Computed values

optB88-vdW//rev-vdW-DF2 predicts that SiH₂Cl₂* → SiHCl₂* + H* on Si-terminated PtSi(011) (b < a < c) with 17.7 Pt nm⁻² preadsorbed (1.58 nm² cell) (remark: the same calculation in rev-vdW-DF2 missed its lab check on clean surfaces' barriers; an adsorbed state may be short-lived; it may split as it lands) has an activation barrier relative to the adsorbed reactant of 0.06 eV.